Simulation summary

Ti$_3$ZnC$_2$ MAX phase, neutral C-site vacancy, supercell size: 48 atoms, reference: pure elements
functional: HSE06
remark: doubtful: it includes the strain energy of another functional's geometry
defect formation enthalpy ΔH$_f$: 2.8 eV

rhombohedral In$_3$GaP$_2$Sb$_2$ (space group R3m), (11$\bar{2}$0) slab, 10.8 Å thin film
functional: vdW-DF2
calculated smallest direct gap: 0.635 eV

tetragonal Sr$_2$Cu (space group I4/mmm), (100) slab, 9.5 Å thin film
functional: LDA
remark: doubtful: it includes the strain energy of another functional's geometry
surface energy σ: 0.7 J/m2

trigonal Ga$_4$B$_2$As$_5$Sb (space group P3m1)
functional: PET-OMat-S (machine-learned potential)
ΔE$_f$: 0.0 eV per atom

triclinic Ca$_3$Ag$_3$Ga (space group P$\bar{1}$), Cd dopant on a Ga site, 1 of 4 replaced
functional: LDA
remark: doubtful: it includes the strain energy of another functional's geometry
ΔE$_{sub}$: 0.3 eV

cadmium iodide (CdI$_2$), neutral I-site vacancy in a sheet, supercell of 36 atoms
functional: mBEEF
workfunction: 3.9 eV

tetragonal TaMo$_6$ (space group I4/mmm), (100) slab, 6.3 Å thin film
functional: HSE06
remark: doubtful: the cells may differ in a second way, such as a distortion that only some of them made, so their differences needn't come from the stated change
mean density of states in a window of roughly ±0.2 eV centred on E$_F$: 0.668 states/eV per atom

cubic Co$_2$GaGe (space group Fm$\bar{3}$m)
functional: HSE12s
magnetization M: 0.6 μ_B/atom